Compound & Space group & Case & Method & Remark & Calculated band gap [eV] & lab value \\
\hline
Mg6STe5 & C2/m & - & RS-DDH & - & 1.1 & - \\
PTeY & P21/m & - & HSEsol & - & 0.0 & - \\
Cd2Te3Zn & Cc & - & N12-SX & - & 1.7 & - \\
Cu7Pt3 (0 1 0) surface & C2/m & 3.7 Å thick & HSE & - & 0.0 & - \\
AsFe3 (10-10) surface & P63/mmc & 13.0 Å thick & HSE & - & 0.0 & - \\
BiPd5Se2 & I4/mmm & nanosheet, 3 ML & HSE06+D3(BJ) & - & 0.0 & - \\
N5Ti6 (1 1 0) surface & C2/m & 8.5 Å thick & HISS & - & 0.0 & - \\
B4Mo2NbV (0 1 0) surface & Amm2 & 4.7 Å thick & HSE & - & 0.0 & - \\
TaTi5 & P-62m & - & HSE & - & 0.0 & - \\
Fe6V7 (10-11) surface & R-3m & 8.0 Å thick & r²SCAN & doubtful & 0.0 & - \\
WMnFeAl & F-43m & (110) surface, 10.3 Å film & DFT-LDA & - & 0.0 & - \\
MgRh2Ta (1 1 0) surface & P4/mmm & 8.6 Å thick & HSEsol+SOC & - & 0.0 & - \\
holmium nickel borocarbide (HoNi2B2C) & I4/mmm & - & mBEEF & - & 0.0 & band gap = 0 eV (a metal, no gap) \\
Ca2Au6Sb & P-3m1 & (10-10) surface, 16.5 Å film & HSE & - & 0.0 & - \\
CCuHf3 (1 1 0) surface & Cmcm & 6.3 Å thick & HSE & - & 0.0 & - \\
CaLa4Zn5 & P4/mmm & - & GGA-PBEsol & - & 0.0 & - \\